Calculated properties

crystal; symmetry; case; theory; remark; result
gas-phase ligand exchange Rh(acac)(cod) + SiH3N(CH3)2 → Rh(N(CH3)2)(cod) + SiH3OC(CH3)(CHC(CH3)(O)); -; acac: acetylacetonate, cod: 1,5-cyclooctadiene; r²SCAN-D4//ωB97X-D3(BJ); not checked against measurements; ΔrH(298 K) 160.8 kJ/mol
AlInP2; P-4m2; point defect Ge(Al); DD-RSH-CAM; -; "d_min(Ge–P), q = 0 2.44 Å; displacement of Ge from the lattice site in charge state 0 0.07 Å; d_min(Ge–P), q = -1 2.51 Å; displacement of Ge from the lattice site in charge state -1 0.22 Å"
α-Al2O3; -; nearest-neighbor C(O)–Ga(Al) pair, charge +3, C1 symmetry, local vibrational mode: the highest of 2; r2SCAN; its lab check passed, but had no case like this; "harmonic vibrational frequency 1059 cm-1; harmonic wavenumber ν̃ with the defect's carbon-12 atom replaced by carbon-13 1032 cm-1; ¹⁸O-labelled mode wavenumber in the harmonic approximation (label replacing one ¹⁶O at 1.41 Å from the C of the defect) 1045 cm-1"
(CH3)3CNH2 on CH2CHCHCH2/Mo(110) at a precoverage of 1.8 CH2CHCHCH2/nm²; -; supercell area of 1.12 nm²; r²SCAN+rVV10//rev-vdW-DF2; "the same calculation in rev-vdW-DF2 missed its lab check on clean surfaces; the layer has a lower arrangement that the search missed"; "energy of adsorption (negative = exothermic) -1.27 eV; adsorption energy difference from the bare surface (positive if weaker) 0.22 eV"
amorphous oxide with a metal composition of In:Ga:Zn = 4:1:1; -; "H atom (neighbours Zn at 1.59 Å (which has 3 O), In at 1.86 Å (4 O); nearest O at 2.27 and 2.51 Å) at an O vacancy with one H 2.9 Å away (charge 0; as H on metal; the missing O was bonded to 3 In and 1 Zn; the metals nearest to the vacant site are In at 2.1 Å, In at 2.2 Å, Zn at 2.3 Å, In at 2.3 Å and In at 3.6 Å)"; r2SCAN; "a learned potential made the glass; it may ionize in a larger cell; this form is never the stable one in HSE06"; l = 0 component of the spin population in the atom's PAW augmentation sphere 0.008 electrons
amorphous In-Ga-Zn oxide (In:Ga:Zn = 2:1:2); -; "Zn atom (bonded to 4 O; 3.54 Å from the defect) at an O vacancy holding one H (charge -1; as H on metal; the missing O was bonded to 1 In, 1 Ga and 1 Zn; nearest metals Ga at 1.8 Å, Zn at 1.9 Å, Zn at 2.5 Å, In at 2.7 Å and Ga at 3.6 Å)"; LAK on r²SCAN geometries; "such values missed their lab check; a learned potential made the glass; it may ionize in a larger cell; metals trap two of the electrons, and in HSE06 such forms are almost never as stable as charge +1"; ⁶⁷Zn quadrupolar coupling constant C_Q 26.1 MHz
baddeleyite (O2Zr); -; point defect As(O), O site type: 4 × Zr at mean 2.21 Å, spin polarization 0 μB at q = +3 and 1 μB at q = +2, metastable minimum used for q = +2; r2SCAN; "it has rearranged away from the named sites; one charge is never the lowest (negative U); this method missed its lab check"; "(3+/2+) triple donor level above the valence band 3.62 eV; (3+/2+) triple donor level below the conduction band 0.53 eV"
Pca2₁ ZrO2 with La on 12.5% and W on 6.25% of the cation sites; -; zero stress, single Zr26La4W2O64 SQS, homogeneous polarization switching via Pbcm, O ions crossing the cation planes; LDA; "the same calculation in r2SCAN+rVV10 missed its lab check; real films switch at far lower fields"; "intrinsic switching field from the maximum slope of the energy path, forward 15.9 MV/cm; intrinsic coercive field from the maximum slope of the switching path, backward 17.4 MV/cm"